formula  space group  method  lowest zone-centre optic mode frequency (negative when imaginary) [1/cm]  average electronic part of the relative permittivity  long-wavelength index of refraction (isotropic average)
Sr2OI2  Ibam  r2SCAN+D4  46.43  3.686  1.920